crystal; system; theory; remark; result
polar o-ZrO2 with 3.12% of the cations replaced by Mg and 1.56% of the O sites left vacant as compensation; Zr31MgO63 SQS (one configuration), (001) film, in-plane strain 0% biaxial, single domain, long axis labelled 1, polarization axis labelled 3 with its sense taken from the fluorite parent; r2SCAN meta-GGA; not checked against measurements; "piezoelectric constant e33 -1.31 C/m²; piezoelectric constant e31 -1.78 C/m²; piezoelectric constant e32 -1.83 C/m²; piezoelectric constant e15 -0.29 C/m²; piezoelectric constant e24 0.70 C/m²"
wurtzite GaN with Yb on 33.3% of the cation sites; stress-free, one quasi-random Ga32Yb16N48 cell, single domain; HSE06 hybrid DFT; not checked against measurements; "piezoelectric constant e33 1.79 C/m²; piezoelectric constant e31 -0.59 C/m²; piezoelectric constant e15 -0.29 C/m²; piezoelectric constant e31,f of a clamped film -1.54 C/m²"
polar Pca2₁ phase of Hf0.5Zr0.5O2 with 6.25 cat.% Ti; Hf15Zr15Ti2O64 SQS (one configuration), (001) film, in-plane strain +2% biaxial, single domain, long axis labelled 1, polarization axis labelled 3 with its sense taken from the fluorite parent; DFT-LDA; not checked against measurements; "piezoelectric constant e33 -2.47 C/m²; piezoelectric constant e31 -3.24 C/m²; piezoelectric constant e32 -2.28 C/m²; piezoelectric constant e15 -0.65 C/m²; piezoelectric constant e24 0.53 C/m²"
Mg and Si co-doped wurtzite GaN (8.33% and 8.33% of cation sites, respectively); zero pressure, one Ga40Mg4Si4N48 SQS, single-domain state; DFT (PBEsol); not checked against measurements; "piezoelectric constant e33 0.78 C/m²; piezoelectric constant e31 -0.44 C/m²; piezoelectric constant e15 -0.30 C/m²; piezoelectric constant e31,f of a clamped film -0.65 C/m²"
HfO2 in the polar orthorhombic Pca2_1 structure with La replacing 6.25% and Si replacing 3.12% of the cations, charge-balanced by vacancies on 1.56% of the O sites; fully relaxed, one Hf29La2SiO63 special quasirandom structure (SQS), single-domain, x_1 along the long axis and x_3 along P, with P referenced to fluorite; r2SCAN+rVV10; "not checked against measurements; a more distorted form of the stress-free polar phase is lower"; "piezoelectric constant e33 -1.22 C/m²; piezoelectric constant e31 -1.29 C/m²; piezoelectric constant e32 -1.19 C/m²; piezoelectric constant e15 -0.12 C/m²; piezoelectric constant e24 0.68 C/m²"
polar orthorhombic (Pca21) ZrO2 with Ce on 6.25% of the cation sites; (111) film at -3% biaxial strain, one quasi-random Zr30Ce2O64 cell, single domain, axis 1 the long one and 3 along the polarization as counted from fluorite; r2SCAN meta-GGA; not checked against measurements; "piezoelectric constant e33 -2.60 C/m²; piezoelectric constant e31 -1.32 C/m²; piezoelectric constant e32 -2.35 C/m²; piezoelectric constant e15 -0.10 C/m²; piezoelectric constant e24 0.90 C/m²"
wurtzite BeO doped with 8.33% Mg on the cation sites; zero pressure, one Be44Mg4O48 SQS, single-domain state; DFT (PBEsol); not checked against measurements; "piezoelectric constant e33 0.77 C/m²; piezoelectric constant e31 -0.34 C/m²; piezoelectric constant e15 -0.12 C/m²; piezoelectric constant e31,f of a clamped film -0.55 C/m²"
Zn and V co-doped wurtzite AlN (16.7% and 8.33% of cation sites, respectively); zero pressure, one Al36Zn8V4N48 SQS, single-domain state; DFT-LDA; "not checked against measurements; the gap is narrow, which makes responses unsure"; "piezoelectric constant e33 1.55 C/m²; piezoelectric constant e31 -0.55 C/m²; piezoelectric constant e15 -0.27 C/m²; piezoelectric constant e31,f of a clamped film -1.10 C/m²"